Computed values

single O atom inserted into amorphous Ti38B25N37, mean over cells, most stable site half filled in equilibrium with ideal triplet O2 gas by RPBE on rescaled r2SCAN geometries (remark: not checked against measurements; a cell of the glass isn't fully settled; a most stable site has a host atom moved to another place, and a lower one may have been missed; a site's energy may be too low, if the glass itself settled; a learned potential made the glass) => log₁₀ P (gas pressure P in bar) at 25 °C -124.2, log₁₀ P (gas pressure P in bar) at 100 °C -97.4, log₁₀ P (gas pressure P in bar) at 400 °C -49.9